Simulation summary

- WSn₃S₃Se₅ (P3m1): DFT-LDA electronic density of states near the Fermi level (within about 0.4 eV) 0.272 states/eV per atom
- rock-salt ScN (Fm-3m): DFT (PBE) density ρ 4.247 g/cm^3, mean nearest-neighbour (NN) spacing 2.259 Å, a-axis length 4.518 Å, mean distance d_avg of the 6 nearest atoms from the N site 2.259 Å; vs measured: density = 4.21 g/cm³ (cubic, theoretical (fully dense) density), a = 4.505 Å (NaCl type)
- TaNbC (P3m1): PW91 electronic density of states near the Fermi level (within about 0.4 eV) 0.383 states/eV per atom
- Al₃B₅N₄As₄ (Cm): PET-MAD-S 1.6 (machine-learned potential) (remark: without LO-TO splitting) highest phonon wavenumber at q = 0 (without LO–TO splitting) 1475 cm-1
- ZrSiC₂ (P3m1): MACE-MPA-0 (machine-learned potential) formation enthalpy 0.06 eV atom⁻¹
- hcp Ru (P63/mmc): DFT (PBEsol) electronic density of states near the Fermi level (within about 0.2 eV) 0.768 states/eV per atom, mean Fermi velocity ⟨vF⟩ 6.998 10⁵ m/s
- KLaC₂O₆ (Cm), under biaxial strain of -1.5% in the (001) plane: DFT (PBEsol) atomic volume 13.2 Å³/atom
- Cu₂InGaO₄ (P2/m): revPBE+D3(BJ) computed minimum vertical band gap 0.319 eV
- Th₃Tl₅ (Cmcm): DFT (PBEsol) atomic volume 27.5 Å³/atom
- W₂MoO₉ (Cmmm): r2SCAN meta-GGA (remark: doubtful) effective mass of electrons 0.26 m₀
- Nb₂CoNiSi₂ (R3̄m): MACE-MPA-0 (machine-learned potential) atomic volume 15.2 Å³/atom
- rock-salt ScSb (Fm3̄m), +2% axial strain in the [001] direction: DFT-LDA density ρ 5.728 g/cm^3, mean nearest-neighbour (NN) spacing 2.870 Å, distance from antimony to the closest atom in its first coordination shell 2.870 Å, largest Sb–ligand distance in the first coordination shell 2.934 Å, strain averaged over the two transverse directions -0.233 %